Computed values

r2SCAN+rVV10 run on film of PdCoO2(0001) (R-3m) on LaRu2(110) (Fd-3m), fit 3 finished: work of separation per unit area = 4.51 J m⁻², shortest interfacial contact distance = 1.96 angstrom, contact potential difference Φ(film) − Φ(substrate) = 4.24 eV